First-principles data

Within r2SCAN on HSE06 geometries, the lanthanum–fluorine complex (La_Hf–F_O) in monoclinic hafnium oxide (charge -1, spin 1/2, on the O site with 3 Hf at a mean 2.08 Å, about C1 symmetry, nucleus: Hf with 7 O at 2.07 to 2.25 Å, 3.17 Å from the atom with the most spin) (remark: this charge is never the stable one) is found to have a spin density integrated over the atom's Voronoi cell of 0.168 electrons.
A Ga atom (bonded to 4 O; to 5 O without the defect; 3.95 Å from the defect) at an O vacancy (charge 0; the missing O was bonded to 2 Ga and 1 Zn; nearest metals Ga at 1.3 Å, Zn at 1.8 Å, Ga at 2.4 Å, Ga at 2.9 Å and Zn at 3.5 Å) in amorphous oxide of Ga and Zn in the atomic ratio 5:1 was studied in DFT (r2SCAN) (remark: such values missed their lab check; a learned potential made the glass), where its ⁷¹Ga C_Q equals 36.9 MHz and its quadrupolar asymmetry equals 0.51.